Simulation summary

1. Se2S in C2, no. 5: r²SCAN+D3(BJ) (remark: doubtful: it includes the strain energy of another functional's geometry) alloy formation energy referenced to the P3121 phases of selenium and sulfur 27.46 meV/atom
2. Sc2O3 in C2/m, no. 12, fluorine dopant on an oxygen site (FO) (4-fold site), site fraction 1/18: r²SCAN a 11.87 Å, lattice constant b 3.146 Å, c lattice constant 6.787 Å, average distance from the dopant site to its 4 nearest neighbors 2.243 Å, change in cell volume per atom 0.422 %
3. GeSb2Te4, neutral Te vacancy (next to 3 Ge and 3 Sb) in a sheet, 28-atom cell: r²SCAN calculated largest spacing between adjacent energy levels near the Fermi level 0.420 eV, calculated energy separation between the highest filled and lowest empty states 0.420 eV
4. Cu3Mg3P4 in P-43m: GGA-PBEsol E_f -0.21 eV per atom
5. TiTaN in Cmmm, no. 65, (100) surface, 3.5-Å-thick slab: GGA-PBE work function Φ 3.59 eV
6. zinc-blende SiGe in F-43m, no. 216: PET-OMat-S (machine-learned potential) incompressibility 73 GPa
7. Mo3ReS8 in Pm, no. 6: GGA-PBE (remark: doubtful) DOS near EF (about ±0.4 eV) 0.344 states/eV per atom
8. delta-HfN, carbon dopant on a nitrogen site (CN), site fraction 1/16: LDA DOS near EF (about ±0.4 eV) 0.291 states/eV per atom